Q: What does DFT (r2SCAN) give for trigonal Sr<sub>3</sub>Rh<sub>2</sub>Pd<sub>2</sub>As<sub>4</sub> (P-3m1, no. 164)?
A: The L* value is 76, the color coordinate a* is -5, the colour coordinate b* is 7 and the chroma in the CIE L*a*b* colour space is 9.

Q: What does r²SCAN+rVV10 give for triclinic VSiTe<sub>3</sub> (P-1, no. 2)?
A: The ΔH<sub>f</sub> is -0.3 eV atom⁻¹.

Q: What does DFT (r2SCAN) give for tetragonal RhPd<sub>5</sub> (P4/mmm, no. 123)?
A: The shear modulus of elasticity is 70.7 GPa, the elastic modulus is 189 GPa, the Poisson's ratio ν is 0.33, the crystallographic density D<sub>x</sub> is 11.8 g/cm^3, the modulus of hydrostatic compression is 190 GPa and the universal anisotropy index A^U is 0.85.

Task: estimate the DFT (r2SCAN) result for cubic Sc<sub>2</sub>CuAg (Fm-3m, no. 225).
Answer: σ<sub>abs</sub>/V for a small spherical nanoparticle in water at λ = 400–700 nm 26 μm²/μm³ and σ<sub>abs</sub>/V for a small spherical nanoparticle in water at λ = 700–1350 nm 9.9 μm²/μm³